Computed values

3C-silicon carbide, +2% strain along [001], no Poisson relaxation | DFT (PBE) (remark: doubtful) | m<sub>h</sub>* (harmonic average over directions) 0.484 m_e [observed: unstrained SiC (3C, F-43m): hole mass = 0.45 m_e]
tetragonal ordered Ga<sub>0.5</sub>Al<sub>0.5</sub>P (P-4m2), under biaxial strain of +1% in the (001) plane | WC | m<sub>h</sub>* (harmonic average over directions) 0.298 m_e | ΔE vs. the undeformed cell 1.657 meV/atom | average in-plane stress (σ<sub>xx</sub> + σ<sub>yy</sub>)/2 (tensile > 0) 1.256 GPa
Ca2ZnN2 (I4/mmm) | GLLB-SC | m<sub>h</sub>* (harmonic average over directions) 1.233 m_e
ScInAlN3 (P3m1) | DFT (PBE) | m<sub>h</sub>* (harmonic average over directions) 0.688 m_e
zinc-blende boron phosphide, (110) plane strained biaxially by +1.5%, remaining dimensions unchanged | DFT (PBE) | m<sub>h</sub>* (harmonic average over directions) 0.281 m_e | ΔE vs. the undeformed cell 6.363 meV/atom | average in-plane stress (σ<sub>xx</sub> + σ<sub>yy</sub>)/2 (tensile > 0) 6.201 GPa
trigonal CaMg<sub>2</sub>Sb<sub>2</sub> (P-3m1), under biaxial strain of -1.5% in the (0001) plane | WC | m<sub>h</sub>* (harmonic average over directions) 0.227 m_e
hexagonal AsBaLi (P-6m2) | DFT (PBEsol) | m<sub>h</sub>* (harmonic average over directions) 0.131 m_e
cubic cadmium selenide (F-43m), (001) plane strained biaxially by +1%, remaining dimensions unchanged | GLLB-SC | m<sub>h</sub>* (harmonic average over directions) 0.235 m_e [observed: unstrained CdSe (P63mc): hole mass = 0.6 m_e (density-of-states)]
tetragonal AsMgNa (P4/nmm), under biaxial strain of +2% in the (001) plane | DFT (PBEsol) | m<sub>h</sub>* (harmonic average over directions) 0.247 m_e | ΔE vs. the undeformed cell 3.444 meV/atom | average in-plane stress (σ<sub>xx</sub> + σ<sub>yy</sub>)/2 (tensile > 0) 1.313 GPa
nitratine (sodium nitrate), P = 2.5 GPa | DFT-LDA (remark: doubtful) | m<sub>h</sub>* (harmonic average over directions) 5.820 m_e
cubic sodium bromide (Fm-3m), with the lattice vectors of NaCl | revTPSS | m<sub>h</sub>* (harmonic average over directions) 0.858 m_e
cubic cesium auride (Pm-3m), under uniaxial strain of -3.6% in the [001] direction | PBE+D3(BJ) | m<sub>h</sub>* (harmonic average over directions) 0.161 m_e | ΔE vs. the undeformed cell 2.437 meV/atom | uniaxial normal stress (compression negative) -0.547 GPa